Simulation summary

Calculations on N incorporated on the O sublattice (next to 1 Hf and 2 Sn) in ordered HfSn₀.₅Ge₀.₅O₄ (Pmmm) (1 in 24) with r2SCAN+rVV10 yield a net spin magnetic moment per cell of 1 μB and a largest single-site spin moment (m_max) of 0.741 μB.